## TiAl3O6 (space group R3), +2.25% biaxial strain in the (0001) plane
revPBE results
density of electronic states g(E) within roughly 0.2 eV on either side of the Fermi level: 0.439 states/eV per atom
spin polarization ratio near the Fermi energy: 100 %
highest spin moment of any atom: 0.778 Bohr magnetons

## WSb (space group P6₃/mmc), lattice parameters set to CrSb values
revTPSS results
density of electronic states g(E) within roughly 0.2 eV on either side of the Fermi level: 1.039 states/eV per atom